vanadium(III) oxyfluoride [Pna2₁, no. 33] by r2SCAN+rVV10 → atomic volume 10.6 Å^3/atom
AcCoO3 [Pm-3m] by r2SCAN+U → formation energy from the elements -2.54 eV per atom
LiPbVO4 [Fdd2] by r2SCAN → atomic volume 13.4 Å^3/atom
Rb₂KOsO₄ [I4/mmm, no. 139] by r2SCAN → formation energy from the elements -1.51 eV per atom
Hf3Co2RhAs3 [P3m1] by r2SCAN → net spin moment 0.00 μB/atom
CsHg₂Sb₃ [Cmcm, no. 63] by r2SCAN → net spin moment 0.00 μB/atom
gamma-tricalcium orthophosphate by HSE06 → calculated band gap 7.48 eV
La₅Ge₃ [C2/m, no. 12] by r2SCAN+rVV10 → theoretical density 6.35 g/cm3, formation energy ΔEcp relative to the most competing phases 32 meV/atom, cohesive energy (E_coh) 4.99 eV per atom, electronic density of states at the Fermi level N(EF) 0.93 per eV per atom